Calculated properties

transition-state theory on HSE06-D3(BJ)//r2SCAN+rVV10 gives dicarbonyl(methylcyclopentadienyl)(nitrosyl)molybdenum adsorbed on a full inhibitor layer of (dimethylamino)trimethylsilane (bound by SiMe3(NMe2) + H* → SiC3H9* + C2H7N; 2.7 per nm²) on non-crystalline Al2O3 with 7.2 surface OH groups per square nanometer (1.11 nm² surface unit cell, gas-phase pressure of 10 Pa) (remark: not checked against measurements; one patch of a glass that a learned potential made; the slab has a lower form; with estimated vibrations) a base-10 logarithm of the equilibrium fractional coverage of the intact adsorbate at 250 °C, without reactions of -7.0.
transition-state theory on r2SCAN+rVV10 predicts that methoxo(methyl)bis(methylcyclopentadienyl)hafnium adsorbed on a full inhibitor layer of butanethiol (bound by BuSH → C4H9* + S* + ½ H2; 2.7 per nm²), less one molecule per cell, on bare W(110) (1.48 nm² cell, gas at 10 Pa) (remark: not checked against measurements; with estimated vibrations) has a base-10 logarithm of the equilibrium fractional coverage of the intact adsorbate at 250 °C, without reactions of -5.0.